rhombohedral scandium orthoaluminate (ScAlO₃) (R32, #155), ordered, space group R3, 43% unlike pairs | GGA-PBE | density 3.853 g/cm³ | mean nearest-neighbour (NN) spacing 1.972 Å [observed: ScAlO3 (perovskite, Pnma): density 4.28 g/cm³]
B20 MnSi (P213), +0.5% biaxial strain in the (001) plane | GGA-PBEsol | density 6.126 g/cm³ | mean nearest-neighbour (NN) spacing 2.264 Å | minimum distance from Si to its nearest neighbors 2.264 Å | largest Si–ligand distance in the first coordination shell 2.777 Å | strain along the (001) plane normal -0.262 % [observed: unstrained MnSi (P213): density 5.9 g/cm³ (given as specific gravity)]
Hf3TiO8 (P-4m2) | GGA-PBE | density 8.914 g/cm³ | mean nearest-neighbour (NN) spacing 2.038 Å | cell parameter a 3.561 Å | c-axis length 10.45 Å | average distance from the Ti site to its 4 nearest neighbors 1.998 Å
Na4RuO4 (I4/m) | GGA-PBE | density 3.455 g/cm³ | mean nearest-neighbour (NN) spacing 2.082 Å | cell parameter a 7.202 Å | c-axis length 4.763 Å | average distance from the Ru site to its 4 nearest neighbors 1.906 Å
monoclinic Cu₂Al₂S₃Se (C2, #5) | GGA-PBEsol | density 3.905 g/cm³ | mean nearest-neighbour (NN) spacing 2.289 Å | cell parameter a 11.86 Å | b 5.343 Å | c-axis length 5.340 Å | lattice angle β of the conventional cell 116.5 °
rhombohedral YLuO₃ (R3̄c, #167) | GGA-PBE | density 7.483 g/cm³ | mean nearest-neighbour (NN) spacing 2.169 Å | cell parameter a 5.804 Å | c-axis length 14.24 Å | average distance from the Lu site to its 6 nearest neighbors 2.181 Å
orthorhombic Zr₂SiGeO₈ (Imm2, #44) | r²SCAN | density 5.302 g/cm³ | mean nearest-neighbour (NN) spacing 1.856 Å | cell parameter a 6.449 Å | b 6.528 Å | c-axis length 6.117 Å | average distance from the Zr site to its 6 nearest neighbors 2.083 Å
monoclinic disilver carbonate (Ag₂CO₃) (C2/m, #12) | GGA-PBE | density 5.443 g/cm³ | mean nearest-neighbour (NN) spacing 1.699 Å | cell parameter a 9.270 Å | b 5.173 Å | c-axis length 7.370 Å | lattice angle β of the conventional cell 107.8 ° [observed: Ag2CO3 (monoclinic, P21/m): density 6.077 g/cm³ (293 K)]
orthorhombic Zr₂Ti₃N₅ (Immm, #71) | GGA-PBEsol | density 6.344 g/cm³ | mean nearest-neighbour (NN) spacing 2.139 Å | cell parameter a 3.072 Å | b 4.383 Å | c-axis length 15.40 Å | average distance from the Zr site to its 6 nearest neighbors 2.227 Å
L12 Pt₃Sn (Pm3̄m, #221) | GGA-PBE | density 17.46 g/cm³ | mean nearest-neighbour (NN) spacing 2.871 Å | cell parameter a 4.060 Å | average distance from the Sn site to its 12 nearest neighbors 2.871 Å [observed: a = 4.01 Å (L1_2, 298 K)]
greenockite (cadmium(II) sulfide) | GGA-PBEsol | density 4.855 g/cm³ | mean nearest-neighbour (NN) spacing 2.521 Å | cell parameter a 4.124 Å | c-axis length 6.710 Å | average distance from the S site to its 4 nearest neighbors 2.522 Å [observed: density 4.8 g/cm³ (hexagonal), a = 4.136, c = 6.714 Å (hexagonal, 300 K)]
C2GeSi (R3m) | GGA-PBEsol | density 4.621 g/cm³ | mean nearest-neighbour (NN) spacing 1.909 Å | cell parameter a 3.164 Å | c-axis length 15.51 Å | average distance from the C site to its 4 nearest neighbors 1.938 Å
orthorhombic RuIn₂ (Fddd, #70) | r²SCAN | density 10.01 g/cm³ | mean nearest-neighbour (NN) spacing 2.789 Å | cell parameter a 5.218 Å | b 8.856 Å | c-axis length 9.503 Å | average distance from the In site to its 10 nearest neighbors 2.919 Å
simple cubic elemental silicon | GGA-PBEsol | density 2.924 g/cm³ | mean nearest-neighbour (NN) spacing 2.517 Å | cell parameter a 2.517 Å | average distance from the Si site to its 6 nearest neighbors 2.517 Å [observed: Si (amorphous): density 2.32 g/cm³ (300 K)]
rock salt niobium(III) nitride | DFT-LDA | density 8.582 g/cm³ | mean nearest-neighbour (NN) spacing 2.179 Å | cell parameter a 4.358 Å | closest interatomic contact involving niobium 2.179 Å [observed: density 8.43 g/cm³ (B1 (NaCl)), a = 4.375 Å (B1)]
trigonal GeGa₄Te₇ (P3̄m1, #164) | rVV10 | density 6.078 g/cm³ | mean nearest-neighbour (NN) spacing 2.861 Å | cell parameter a 4.177 Å | c-axis length 22.51 Å | average distance from the Ga site to its 6 nearest neighbors 2.944 Å